r2SCAN run on V4CrRu3 [P4/mmm] finished: density of states within about 0.2 eV of the Fermi level = 0.993 states/eV per atom
HSE06 run on PtMo2Se2Te4 [P-6m2], +1% (0001) biaxial strain finished: density of states within about 0.2 eV of the Fermi level = 0.242 states/eV per atom